{"compound": "CsSrCO3F", "space_group": "Amm2", "method": "HSE06", "calculated maximum bandgap in the neighbourhood of the Fermi energy [eV]": 6.072, "calculated energy gap between occupied and unoccupied states [eV]": 6.072}
{"compound": "Ti3TaNb2GeSi2", "space_group": "Amm2", "method": "vdW-DF2", "formation energy [eV per atom]": -0.40}
{"compound": "BaNiSnGe2", "space_group": "I4mm", "system": "Co incorporated on the Ni sublattice (Co_Ni), 1 out of 5", "method": "BEEF-vdW", "density of states N(E) averaged over approximately EF ± 0.4 eV [states/eV per atom]": 0.458}
{"compound": "LiLa2ReO6", "space_group": "P2_1/c", "system": "neutral Re-site vacancy (V_Re), 40 atoms per supercell", "method": "r²SCAN", "total spin magnetic moment of the cell [μB]": 1}
{"compound": "NiAs-type TiSe", "space_group": "P6_3/mmc", "method": "r2SCAN+SOC", "density of states N(E) averaged over approximately EF ± 0.4 eV [states/eV per atom]": 0.669}
{"compound": "Cd2HgS3", "space_group": "Cmc21", "system": "(100) surface, 12.4 Å film", "method": "N12", "electron affinity [eV]": 4.31}
{"compound": "ZrSnS4", "space_group": "P1", "system": "Bi substituting for Sn (site 1 of 2), 1 in 4", "method": "rev-vdW-DF2", "remark": "doubtful: it includes the strain energy of another functional's geometry", "substitution energy E_sub [eV]": 0.86}
{"compound": "SrCeN2", "space_group": "R-3m", "system": "(10-10) face, film thickness 10.4 Å", "method": "r²SCAN", "⟨dNN⟩ [Å]": 2.293, "slab thickness d between the centres of the outermost atoms [Å]": 9.155, "shortest nearest-neighbor distance [Å]": 1.988}